Simulation summary

## HfZr₂CN₂ (001) (I4/mmm), d_slab = 13.8 Å
PBEsol results
remark: doubtful
E_vac − E_F: 2.35 eV